| crystal | system | functional | remark | result |
|---|---|---|---|---|
| reaction step from RuF5* and Si(CH3)3* to RuF4* and SiF(CH3)3* on the Ru(0001) facet | - | rev-vdW-DF2 | this method puts whole depositions too far uphill | surface reaction energy ΔE, each adsorbate in its own cell -0.61 eV |
| reaction MoO(PhEt)* → MoO* + PhEt* on Mo(321) | PhEt: ethylbenzene | optB88-vdW//rev-vdW-DF2 | this method puts whole depositions too far uphill | surface reaction energy ΔE, each adsorbate in its own cell 0.05 eV |
| Si0.5Ge0.5(100), with OH on each dimer's Si and H on its Ge, on alternate sides of the row | reaction O-H* + Hf(NMe2)4 → O-Hf(NMe2)3* + HNMe2 (first ligand exchange), surface cell area 1.22 nm² | rev-vdW-DF2//r2SCAN+rVV10 | not checked against measurements; one random arrangement of the alloy | reaction energy ΔE, separated reactants → separated products -1.42 eV; reaction energy from separated reactants to adsorbed products, before desorption -2.24 eV; energy required to desorb the gaseous product 0.81 eV |
| a-Si3N4 surface bearing 4.3 NH2 groups and 4.3 NH groups per nm² | reaction [C7H5O2]* + MoO2Cl2 → Cl* + [C7H5O2]MoO2Cl at a full inhibitor layer of benzoic acid (bound by PhCOOH + NH2* → C7H5O2* + NH3; 4.3 per nm²), 1.16 nm² surface unit cell | r2SCAN+rVV10 | not checked against measurements; its edge-sharing tetrahedra may be unusually reactive; one patch of a glass that a learned potential made; the slab has a lower form | E(adsorbed products) − E(separated reactants) 0.34 eV; overall reaction energy, separated reactants to separated products 0.57 eV |
| CH3Cl* → CH3* + Cl* on Ir(111) | - | rev-vdW-DF2 | not checked against measurements | surface reaction energy ΔE, each adsorbate in its own cell -0.98 eV |
| the reaction TiCpCl3* + SiI3* → TiCpCl2* + SiClI3* on Si-terminated C54-TiSi2(111) | - | RPBE//rev-vdW-DF2 | this method puts whole depositions too far uphill | surface reaction energy ΔE, each adsorbate in its own cell 0.92 eV |
| clean Ge-terminated Si(001)-(2×1) | reaction C (second layer) + Ge (top layer) → C (top layer) + Ge (second layer) (direct exchange between the top two layers; the two bonded atoms swap places directly, with no adatom or vacancy to help), surface cell area 2.36 nm² | rev-vdW-DF2//r2SCAN+rVV10 | not checked against measurements | reaction energy (ΔE_rxn) 0.31 eV |
| amorphous SiO2 surface with an OH density of 4.1 nm⁻² | reaction [C4H10O3P]* + Mo(cht)(CO)3 → [C4H10O3P]Mo(cht)(CO)2* + CO (Mo(cht)(CO)3 = tricarbonyl(cycloheptatriene)molybdenum) at a full inhibitor layer of butylphosphonic acid (bound by BuPO3H2 + OH* → PC4H10O3* + H2O; 3.4 per nm²), 1.45 nm² surface unit cell | ωB97M-V//r2SCAN+rVV10 | not checked against measurements; one patch of a glass that a learned potential made; the slab has a lower form | E(adsorbed products) − E(separated reactants) 0.12 eV |
| the reaction Al(CH3)2* + RhCl(CO)2* → Al(CH3)2Cl* + Rh(CO)2* on Rh(211) | - | rev-vdW-DF2 | this method puts whole depositions too far uphill | surface reaction energy ΔE, each adsorbate in its own cell 0.04 eV |
| the reaction Si2H6* → SiH3SiH2* + H* on Cu(111) | - | optB88-vdW//rev-vdW-DF2 | not checked against measurements; an adsorbate has partly split | surface reaction energy ΔE, each adsorbate in its own cell -0.06 eV |
| H atom transfer from adsorbed CH3O to the Al-terminated RuAl(100) surface, leaving HCHO* | - | optB88-vdW//rev-vdW-DF2 | not checked against measurements | surface reaction energy ΔE, each adsorbate in its own cell 0.49 eV |
| conversion of adsorbed AlI3 and adsorbed CuI into adsorbed AlI4 and adsorbed Cu on Al-terminated θ-CuAl2(001) | - | rev-vdW-DF2 | this method puts whole depositions too far uphill; an adsorbate has partly split; the surface itself rearranges | surface reaction energy ΔE, each adsorbate in its own cell 0.25 eV |
| reaction Si2H6* → 2 SiH3* on Si-terminated hexagonal MoSi2(10-11) | - | r2SCAN+rVV10//rev-vdW-DF2 | not checked against measurements | surface reaction energy ΔE, each adsorbate in its own cell -1.61 eV |
| amorphous HfO2 surface with an OH density of 6.7 nm⁻² | reaction O-H* + HfCp2Cl2 → O-Hf(C5H5)Cl2* + CpH (HfCp2Cl2 = dichlorobis(cyclopentadienyl)hafnium) at a full inhibitor layer of butanethiol (bound by BuSH + OH* → C4H9S* + H2O; 3.3 per nm²), less one molecule per cell,, 1.19 nm² surface unit cell | rev-vdW-DF2//r2SCAN+rVV10 | not checked against measurements; one patch of a glass that a learned potential made | E(adsorbed products) − E(separated reactants) -1.00 eV; overall reaction energy, separated reactants to separated products -0.71 eV |
| surface reaction CH3C(O)CHC(CH2)O* → CH3C(O)CHCCH2* + O* on the Si-terminated IrSi(011) surface (axes b < a < c) | - | rev-vdW-DF2 | not checked against measurements | surface reaction energy ΔE, each adsorbate in its own cell 1.00 eV |
| amorphous Al2O3 surface with an OH density of 7.2 nm⁻² | reaction Mo(CO)6 → Mo(CO)5* + CO at a full inhibitor layer of bis(dimethylamino)dimethylsilane (bound by SiMe2(NMe2)2 + H* → SiC4H12N* + C2H7N; 1.8 per nm²), less one molecule per cell,, 1.11 nm² surface unit cell | ωB97M-V//r2SCAN+rVV10 | not checked against measurements; one patch of a glass that a learned potential made; the slab has a lower form | E(adsorbed products) − E(separated reactants) -0.52 eV; overall reaction energy, separated reactants to separated products -0.29 eV |
| the reaction cyclo[CH(SiI2)CHCHCHCH]* → cyclo[CH(SiI)CHCHCHCH]* + I* on Si-terminated TiSi(210) (axes b < c < a) | - | optB88-vdW//rev-vdW-DF2 | not checked against measurements | surface reaction energy ΔE, each adsorbate in its own cell -0.07 eV |
| the reaction Si2Cl6* → SiCl2SiCl3* + Cl* on Si-terminated PtSi(011) (axes b < a < c) | - | rev-vdW-DF2 | not checked against measurements | surface reaction energy ΔE, each adsorbate in its own cell -1.53 eV |
| dissociation of cyclic CH(SiCl)CHCHCHCH* into (Cp)* + SiCl* on Co/Si-terminated CoSi(100) | - | rev-vdW-DF2 | not checked against measurements | surface reaction energy ΔE, each adsorbate in its own cell 0.26 eV |
| the reaction CH3C(CH2)NH2* → CH2C(CH2)NH2* + H* on Mo/N-terminated β-Mo2N(001) | - | rev-vdW-DF2 | not checked against measurements; the program warned about an electronic state | surface reaction energy ΔE, each adsorbate in its own cell -0.40 eV |
| CH3C(CH3)N(ads) → CH3C(CH2)N(ads) + H(ads) on NiAl(110) with mixed Al/Ni termination | - | RPBE//rev-vdW-DF2 | not checked against measurements | surface reaction energy ΔE, each adsorbate in its own cell 0.52 eV |
| dissociation of adsorbed Ti(NH3) into adsorbed Ti and adsorbed NH3 on the mixed N/Ti-terminated TiN(100) surface | - | r2SCAN+rVV10//rev-vdW-DF2 | this method puts whole depositions too far uphill | surface reaction energy ΔE, each adsorbate in its own cell 0.25 eV |
| otherwise hydrogen-covered (0001) face of 4H-SiC with bilayer steps | reaction Br* + H* → HBr(g) (recombinative desorption) at an atom of a step's edge and the lower terrace's nearest (C-Br and Si-H), surface cell area 2.62 nm² | RPBE//r2SCAN+rVV10 | not checked against measurements; a state with two lone dangling bonds may have a lower, spin-polarized form | reaction energy including product desorption 1.91 eV |
| CH3NHCH2* → CH3NHCH* + H* on Co(0001) | - | r2SCAN+rVV10//rev-vdW-DF2 | not checked against measurements | surface reaction energy ΔE, each adsorbate in its own cell -0.06 eV |
| surface reaction Al(CH3CH(CH3)O)(ads) → Al(ads) + CH3CH(CH3)O(ads) on Al3Ti(110) with Al termination | - | RPBE//rev-vdW-DF2 | this method puts whole depositions too far uphill | surface reaction energy ΔE, each adsorbate in its own cell 0.09 eV |
| amorphous TiO2 surface with an OH density of 4.1 nm⁻² | reaction SiMe3(NMe2) → SiC5H15N(H)* (in which the surface's O-H bond parts, with what it took from the surface in brackets; SiMe3(NMe2) = (dimethylamino)trimethylsilane), 1.46 nm² surface unit cell | ωB97M-V//r2SCAN+rVV10 | not checked against measurements; one patch of a glass that a learned potential made | E(adsorbed products) − E(separated reactants) -1.65 eV |
| clean Si(001)-2×1 with rebonded SB steps | reaction PH3(g) → PH2* + H* (dissociative adsorption) at the two atoms of the upper terrace's last dimer (bare Si and bare Si), 4.73 nm² cell | r2SCAN+rVV10 | not checked against measurements; a bare dimer is flat rather than buckled in some state; a structure isn't fully relaxed; other bonds change too; the steps were kept buckled, though a level form with spins is lower in some methods | E(product) − E(separated reactants) -2.24 eV |
| H atom transfer from adsorbed COH to the Si-terminated Mo3Si(110) surface, leaving CO* | - | RPBE//rev-vdW-DF2 | not checked against measurements | surface reaction energy ΔE, each adsorbate in its own cell -1.10 eV |
| bare W(110) surface | reaction HfCp2Cl2 → HfC10H8Cl* + H* + H* + Cl* (in which further bonds part too; HfCp2Cl2 = dichlorobis(cyclopentadienyl)hafnium), 1.13 nm² surface unit cell | rev-vdW-DF2//r2SCAN+rVV10 | not checked against measurements; other bonds change too | reaction energy from the separated reactants to the adsorbed products, with the surface annealed -5.30 eV |
| elementary step Al(CH3)3Br* + TaBr4* → Al(CH3)2Br* + Ta(CH3)Br4* on Al-terminated Al3Ta(110) | - | r2SCAN+rVV10//rev-vdW-DF2 | this method puts whole depositions too far uphill | surface reaction energy ΔE, each adsorbate in its own cell 0.00 eV |